According to r²SCAN+rVV10, Na$_3$ScI$_2$Br$_4$ (space group C2/c) has a density of 3.63 g/cm³, an energy above competing phases of 25 meV/atom and a cohesive energy of 3.35 eV/atom.